{"formula": "isolated slab with 8 metal-atom layers built from bulk P42/nmc HfO2 in the (112) orientation", "case": "indexed on a 3.6 × 3.6 × 5.2 Å cell, with 3 H2O taken up on each face per 36 Å² cell", "xc": "LDA on r2SCAN+rVV10 geometries", "remark": "the same calculation in r2SCAN+rVV10 missed its lab check; the bare film is only metastable; it may have no barrier to the lower form; only metastable", "energy change from the bare film (per H2O taken up, negative if favorable) [eV]": -1.753}
{"formula": "a free-standing (010) film of 6 cation layers cut from polar orthorhombic (Pca21) Hf0.5Zr0.5O2", "case": "polar axis c, Hf and Zr in alternate planes, with 1 H2O taken up on each face per 27 Å² cell", "xc": "HSE06 on r2SCAN+rVV10 geometries", "remark": "the same calculation in r2SCAN+rVV10 missed its lab check; the bare film is only metastable", "energy change from the bare film (per H2O taken up, negative if favorable) [eV]": -1.740}